First-principles data

| formula | symmetry | case | theory | remark | result |
|---|---|---|---|---|---|
| Ru(0001) with 1 ML of H in fcc sites | - | Br atom (bonded to 3 Ru of the surface) of reacted Br2 (split into 2 × Br (on Ru)), adsorbed at an areal density of 0.99/nm² | RPBE ΔSCF on r2SCAN+rVV10 geometries | other products may be lower | Fermi-referenced Br 3d5/2 XPS binding energy calibrated to a single measured peak 69.10 eV |
| alpha-Al$_2$O$_3$ | - | germanium incorporated on the aluminum sublattice (Ge$_{\mathrm{Al}}$), orientationally averaged, 1×10²⁰ cm⁻³ defects in the -3 charge state, Ge displaced from the lattice site on relaxation, without phonon–carrier scattering | HSE06 (partly with r2SCAN force constants) + T-matrix and Boltzmann transport | the same calculation in r2SCAN missed its lab check on dopants that give free carriers; the defect's scattering is probably a little low; may not be converged in the phonon mesh | decrease in the lattice contribution to the thermal conductivity at 300 K 42 %; thermal resistivity increment ΔW (300 K) 19 m K/kW |
| L12 TaRh3 | Pm-3m | r2SCAN structure | r2SCAN + Boltzmann transport with a constant mean free path | this method missed its lab check; the bands' parts of the mean Hall coefficient nearly cancel, so unequal scattering could change even its sign | ordinary Hall coefficient for ω$_{cτ}$ ≪ 1 at 295 K (R$_H$ < 0 for electrons) 1.02 ×10⁻¹⁰ m³/C |
| ZrCp adsorbed on Si-terminated ZrSi2(021) (axes c < a < b) | - | - | rev-vdW-DF2 | this method missed its lab check | formation energy relative to Zr(s), CH$_4$(g) and H$_2$(g) 2.74 eV |
| InGaZnO$_4$ in a low-density amorphous state at 4.75 g/cm³ | - | H atom (of a hydroxyl; nearest O at 0.993 and 1.84 Å; its O has Zn at 2.01 Å (which has 4 O), Ga at 2.15 Å (5 O), In at 2.30 Å (5 O)) at interstitial H (charge +1; as a hydroxyl; nearest metals Zn at 2.5 Å, Ga at 2.6 Å, Zn at 2.6 Å, In at 2.6 Å and In at 2.8 Å) | r2SCAN | such values missed their lab check, which had only other elements; a learned potential made the glass | electric quadrupole coupling constant C_Q of the ²H nucleus 0.215 MHz; asymmetry parameter η of the electric field gradient tensor 0.02 |
| hydroxylated α-cristobalite SiO$_2$(101) (single silanols, 4.9 OH/nm²) | - | C atom (in C6H6N; bonded to H and 2 C; one of 5 alike) of the adsorbed product of the step OH* + aniline → NHPh* + H2O, adsorbed at an areal density of 0.61/nm² | HSE06 ΔSCF on r2SCAN+rVV10 geometries | its lab check passed, but had no case like this; the product may have lower forms | C 1s BE (vs. E$_{vac}$ of the adsorbate-free surface, one-point calibration to experiment) 289.96 eV |
| clean Si(001)-2×1, with its top layer of Ge | - | reaction Te (adatom) + Ge (top layer) → Te (top layer) + Ge (adatom) (incorporation of an adatom), cell area 2.36 nm² | HSE06-D3(BJ)//r2SCAN+rVV10 | not checked against measurements; includes a rearrangement of the surface | incorporation energy (negative if favourable) -0.35 eV |
| gas-phase reaction HfH4 + H2S → HfH3(SH) + H2 | - | - | r2SCAN-D4//PBE0-D3(BJ) | not checked against measurements | ΔH$_{rxn}$ at 298 K -152.2 kJ/mol |
| ZrO$_2$ in the tetragonal P42/nmc structure with Ga replacing 12.5% of the cations, charge-balanced by vacancies on 3.12% of the O sites | - | -2% biaxial strain relative to the polar phase's (111) plane, lowest-energy orientation for this phase, one Zr$_{28}$Ga$_4$O$_{62}$ SQS cell | LDA | the same calculation in r2SCAN+rVV10 missed its lab check; the tetragonal cell is distorted, and is tetragonal only on average | mean static dielectric constant at fixed strain 29.0; static ε$_{zz}$ at fixed strain, z along the film normal and the fourfold axis at about 55° to z 27.0; minimum principal value of the static relative permittivity tensor at fixed strain 23.3; intermediate principal static κ at fixed strain 28.4; maximum principal value of the clamped static dielectric tensor (constant strain) 35.3 |
| SrGeO$_3$ perovskite | - | I4/mcm, cell relaxed at zero pressure, pseudocubic frame with a ≤ b ≤ c | PBEsol | the same calculation in r2SCAN+rVV10 missed its lab check; its symmetry isn't settled; the gap is narrow, which makes responses unsure | ratio of the soft-mode dielectric strength to the ionic permittivity along a 0.20; soft-mode fraction of the ionic dielectric constant along b 0.19; ratio of the soft-mode dielectric strength to the ionic permittivity along c 0.83 |
| gas-phase dissociative electron attachment e⁻ + CrO2H(OiPr) → CrO2H + OiPr⁻ | - | - | B2GP-PLYP-D3(BJ)//ωB97X-D3(BJ) | not checked against measurements; the double hybrid and the other functionals disagree; spin-contaminated | thermochemical threshold E$_{th}$(0 K) 4.53 eV |
| native copper oxide modeled as Cu$_2$O(100) with 5.6 bridging OH nm⁻² | - | reaction O-H* + Ru(chd)(CO)3 → O-Ru(CO)3(chd·H)* (Ru(chd)(CO)3 = tricarbonyl(1,3-cyclohexadiene)ruthenium), surface cell area 1.43 nm² | r2SCAN+rVV10 | - | partial charge of the reacting O atom at the transition state from Bader analysis -1.08 e; partial charge of the reacting H atom at the transition state from Bader analysis 0.26 e; partial charge of the reacting Ru atom at the transition state from Bader analysis 0.95 e; partial charge of the reacting C atom at the transition state from Bader analysis -0.16 e |